[HSE06] YF₃ (P6₃/m), magnesium on the yttrium site (Mg_Y): (0/−) CTL above the VBM = 1.61 eV, (0/−) CTL below the CBM = 8.82 eV
[HSE06] InSbS₃ (Pnma), sulfur antisite on the antimony site (S_Sb): (+/−) CTL above the VBM = 0.96 eV, (+/−) CTL below the CBM = 1.18 eV
[r2SCAN with HSE06 band edges] ordered MgSn₀.₅Ge₀.₅P₂ (I-4), antimony on the tin site (Sb_Sn): (+/0) CTL above the VBM = 1.57 eV, (+/0) CTL below the CBM = 0.70 eV, (0/−) CTL above the VBM = 1.91 eV, (0/−) CTL below the CBM = 0.37 eV
[HSE06] cubic Sc₂O₃ (Ia-3), hydrogen–zirconium defect pair (Hᵢ–Zr_Sc): (2+/0) CTL above the VBM = 3.45 eV, (2+/0) CTL below the CBM = 2.24 eV, (0/2−) CTL above the VBM = 5.48 eV, (0/2−) CTL below the CBM = 0.22 eV
[DD-RSH-CAM] GeO (Pca21), Ga on Ge's site (remark: further charges may be stable): (0/−) CTL above the VBM = 1.34 eV, (0/−) CTL below the CBM = 1.91 eV
[PBE0] monoclinic HfO2 (P21/c), Ca on Hf's site next to La on Hf's site (remark: the host may rearrange around Ca_Hf–La_Hf(0); the host may rearrange around Ca_Hf–La_Hf(-1)): (0/−) CTL above the VBM = 1.17 eV
[r²SCAN] rutile SnO2 (P42/mnm), N on O's site next to Zn on Sn's site (remark: N_O–Zn_Sn(+5) may not be converged): (5+/3+) CTL above the VBM = -0.91 eV
[HSE06] ordered MgSe₀.₂S₀.₈ (I4/mmm), gadolinium on the magnesium site (Gd_Mg), 4e site (0, 0, 0.4) (remark: further charges may be stable; 4f levels left out): (+/0) CTL above the VBM = 3.49 eV, (+/0) CTL below the CBM = 0.02 eV
[r2SCAN with HSE06 band edges] two-layer pseudowollastonite (CaSiO₃), nitrogen on the oxygen site (N_O), Wyckoff site 8f, x = 0.11, y = 0.31, z = 0.75 (remark: further charges may be stable): (0/−) CTL above the VBM = 2.27 eV, (0/−) CTL below the CBM = 4.27 eV
[r2SCAN with HSE06 band edges] MgSnN₂ (I-42d), carbon on the nitrogen site (C_N): (+/0) CTL above the VBM = 0.60 eV, (+/0) CTL below the CBM = 1.58 eV, (0/−) CTL above the VBM = 1.77 eV, (0/−) CTL below the CBM = 0.40 eV
[DD-RSH-CAM] GeAsS (Pnna), bromine on the sulfur site (Br_S) (remark: further charges may be stable): (+/−) CTL above the VBM = 1.92 eV, (+/−) CTL below the CBM = 0.90 eV
[r2SCAN+rVV10 with HSE06 band edges] ordered Mg₀.₅Zn₀.₅Se (Pmn2₁), zinc antisite on the selenium site (Zn_Se), 2a site at (0, 0.43, 0.13): (2+/+) CTL above the VBM = 1.41 eV, (2+/+) CTL below the CBM = 1.60 eV, (+/0) CTL above the VBM = 1.84 eV, (+/0) CTL below the CBM = 1.17 eV, (0/−) CTL above the VBM = 2.42 eV, (0/−) CTL below the CBM = 0.59 eV
[DD-RSH-CAM] ordered CdSe₀.₅S₀.₅ (P-4m2), lithium on the cadmium site (Li_Cd) (remark: further charges may be stable): (+/−) CTL above the VBM = 0.55 eV, (+/−) CTL below the CBM = 1.71 eV
[HSE06] La₂Si₂O₇ (P1), vacant lanthanum site (Va_La), 1a site at (0.06, 0.53, 0.48): (+/0) CTL above the VBM = 1.06 eV, (+/0) CTL below the CBM = 5.10 eV
[HSE06] bromellite (BeO), vacancy–lithium defect pair (Va_O–Li_Be): (+/0) CTL above the VBM = 4.59 eV, (+/0) CTL below the CBM = 4.98 eV, (0/−) CTL above the VBM = 4.97 eV, (0/−) CTL below the CBM = 4.60 eV
[HSE06] Ag₂MgSiS₄ (I-4), nickel on the magnesium site (Ni_Mg): (0/−) CTL above the VBM = 1.93 eV, (0/−) CTL below the CBM = 1.00 eV
[r²SCAN] α-CaF₂, vacancy–lanthanum defect pair (Va_Ca–La_Ca) (remark: at or just beyond a band edge in HSE06): (−/2−) CTL above the VBM = 8.25 eV
[DD-RSH-CAM] BaSi₄O₉ (P321), oxygen interstitial (Oᵢ): (2+/0) CTL above the VBM = 2.61 eV, (2+/0) CTL below the CBM = 6.10 eV, (0/−) CTL above the VBM = 5.10 eV, (0/−) CTL below the CBM = 3.60 eV, (−/2−) CTL above the VBM = 6.55 eV, (−/2−) CTL below the CBM = 2.15 eV
[HSE06] AgGaP₂Se₆ (P-31c), hydrogen at an interstitial site (Hᵢ): (+/−) CTL above the VBM = 0.96 eV, (+/−) CTL below the CBM = 0.40 eV
[r2SCAN with HSE06 band edges] LiBeP (P4/nmm), vacant lithium site (Va_Li): (0/−) CTL above the VBM = 0.03 eV, (0/−) CTL below the CBM = 1.74 eV
[DD-RSH-CAM] monoclinic InTaO₄, tantalum interstitial (Taᵢ) (remark: further charges may be stable): (5+/3+) CTL above the VBM = 3.84 eV, (5+/3+) CTL below the CBM = 2.67 eV, (3+/2+) CTL above the VBM = 4.74 eV, (3+/2+) CTL below the CBM = 1.77 eV, (2+/+) CTL above the VBM = 4.79 eV, (2+/+) CTL below the CBM = 1.71 eV
[HSE06] HgBeTe2 (I-42d), interstitial H: (+/−) CTL above the VBM = 1.01 eV, (+/−) CTL below the CBM = 0.90 eV
[HSE06] chalcopyrite CuBS₂, fluorine on the sulfur site (F_S): (+/0) CTL above the VBM = 1.71 eV, (+/0) CTL below the CBM = 1.05 eV, (0/−) CTL above the VBM = 2.18 eV, (0/−) CTL below the CBM = 0.58 eV
[HSE06] AgBiSCl₂ (Cmcm), sulfur antisite on the chlorine site (S_Cl) (remark: further charges may be stable): (+/−) CTL above the VBM = 0.36 eV, (+/−) CTL below the CBM = 1.60 eV